Simulation summary

r2SCAN gives H interstitial in amorphous Ga-Zn-O (Ga:Zn = 1:5) (charge +1, hydroxyl O bonded to Zn at 2.01, 2.06 and 2.10 Å, next O at 2.56 Å from H) (remark: a learned potential made the glass; this method's wavenumbers just missed their lab check) a harmonic O-H stretching frequency of 3705 1/cm, an O-H bond length of 0.968 Å and a Bader charge of H of 0.60 e.
RPBE//rev-vdW-DF2 predicts that the loss of one Cl atom from adsorbed AlBrCl₃ to the Al/Sc-terminated Al₃Sc(111) surface, leaving AlBrCl₂* and Cl* has a forward barrier E_a,fwd, referenced to the adsorbed reactant of 0.39 eV.